intermetallic Mo₂MnRh₃ (P4/mmm, no. 123)
functional: DFT (r2SCAN)
largest atomic moment: 3.89 μB
magnetisation: 0.00 T
size of the spin polarisation at Fermi level: 0.0 %
lead of parallel spins over the best other order: -210 meV per magnetic atom

nickel uranium oxide Ni₂UO₆ (C2/m, no. 12)
functional: r²SCAN+U
largest atomic moment: 1.00 μB
magnetisation: 0.24 T

K2MoCl6 (I4/mmm)
functional: r²SCAN+rVV10
largest atomic moment: 1.33 μB
magnetisation: 0.00 T

CaCu3Co4O12 (Im-3)
functional: r²SCAN+U
largest atomic moment: 0.06 μB
magnetisation: 0.03 T
size of the spin polarisation at Fermi level: 32 %
lead of parallel spins over the best other order: 12 meV per magnetic atom

copper chromium fluoride CuCrF₆ (R3̄, no. 148)
functional: r²SCANh
largest atomic moment: 2.28 μB
magnetisation: 0.13 T

intermetallic TiFeCoAl (P4/nmm, no. 129)
functional: DFT (r2SCAN)
remark: the magnetic order is undecided
largest atomic moment: 0.13 μB
magnetisation: 0.00 T
size of the spin polarisation at Fermi level: 52 %
lead of parallel spins over the best other order: 0.0 meV per magnetic atom

nickel chromium iodide NiCrI₅ (Cm, no. 8)
functional: r²SCAN+rVV10
largest atomic moment: 3.10 μB
magnetisation: 0.00 T
lead of parallel spins over the best other order: -17.7 meV per magnetic atom

Cu₄SeCl₄ (I4̄, no. 82)
functional: r²SCAN+rVV10
remark: the magnetic order is undecided
largest atomic moment: 0.19 μB
magnetisation: 0.08 T
size of the spin polarisation at Fermi level: 17 %
lead of parallel spins over the best other order: 2.5 meV per magnetic atom

magnesium nickel hydride MgNi₃H (Pm3̄m, no. 221)
functional: DFT (r2SCAN)
largest atomic moment: 0.32 μB
magnetisation: 0.19 T
size of the spin polarisation at Fermi level: 80 %
lead of parallel spins over the best other order: 21 meV per magnetic atom

SrNI (C2/m)
functional: DFT (r2SCAN)
largest atomic moment: 0.07 μB
magnetisation: 0.03 T
size of the spin polarisation at Fermi level: 45 %
lead of parallel spins over the best other order: 19 meV per magnetic atom

CaScRuH6 (F-43m)
functional: DFT (r2SCAN)
largest atomic moment: 0.28 μB
magnetisation: 0.08 T
size of the spin polarisation at Fermi level: 36 %
lead of parallel spins over the best other order: 4 meV per magnetic atom

rhodium disulphide (Pa3̄, no. 205)
functional: DFT (r2SCAN)
remark: the magnetic order is undecided
largest atomic moment: 0.35 μB
magnetisation: 0.00 T
size of the spin polarisation at Fermi level: 0.0 %
lead of parallel spins over the best other order: -1 meV per magnetic atom

strontium beryllium silicide SrBeSi (Immm, no. 71)
functional: r²SCAN+rVV10
remark: the magnetic order is undecided
largest atomic moment: 0.03 μB
magnetisation: 0.02 T
size of the spin polarisation at Fermi level: 47 %
lead of parallel spins over the best other order: 1.5 meV per magnetic atom

uranium iridium boride UIr₃B₂ (P6/mmm, no. 191)
functional: DFT (r2SCAN)
remark: the magnetic order is undecided
largest atomic moment: 2.08 μB
magnetisation: 0.00 T
size of the spin polarisation at Fermi level: 0.0 %
lead of parallel spins over the best other order: -1 meV per magnetic atom

TiSiS (I4/mmm, no. 139)
functional: DFT (r2SCAN)
remark: the magnetic order is undecided
largest atomic moment: 0.11 μB
magnetisation: 0.03 T
size of the spin polarisation at Fermi level: 31 %
lead of parallel spins over the best other order: 0.0 meV per magnetic atom

FeNiSn4 (I422)
functional: DFT (r2SCAN)
largest atomic moment: 2.47 μB
magnetisation: 0.00 T
size of the spin polarisation at Fermi level: 0.0 %
lead of parallel spins over the best other order: -16 meV per magnetic atom